Computed values

| crystal | symmetry | functional | mean separation ⟨d⟩ between hafnium and its 6 closest neighbors [Å] | mean separation ⟨d⟩ between zirconium and its 6 closest neighbors [Å] |
|---|---|---|---|---|
| ordered Hf0.25Zr0.5Ti0.25Se2 | No. 12 | HSE06+D3 | 2.654 | 2.673 |